tetragonal Ta₃NbCr₂ in P4/mmm was studied in SevenNet-0 (machine-learned potential) (remark: without LO-TO splitting), where its highest phonon wavenumber at q = 0 (without LO–TO splitting) equals 174 cm^-1.